Computed values

compound  space group  case  functional  result
orthorhombic TaSiCSn  Pmm2  -0.8% equibiaxial strain in (001)  GGA-PBEsol  computed band gap 0.00 eV
HfTa2CN2  P-3m1  -  MACE-MPA-0 (machine-learned potential)  formation energy -1.20 eV/atom
WMoO4  P-6m2  -  PBE+D3(BJ)  elastic constant C13 9.96 GPa; elastic constant C33 58.38 GPa; elastic constant C44 10.79 GPa
rhombohedral PtTe  R-3m  -2.4% equibiaxial strain in (10-10)  optB88-vdW  density of states within about 0.2 eV of the Fermi level 0.519 states/eV per atom; mean Fermi velocity 7.381 10⁵ m/s; energy relative to the unstrained cell 7.713 meV/atom; mean in-plane stress, positive in tension -2.117 GPa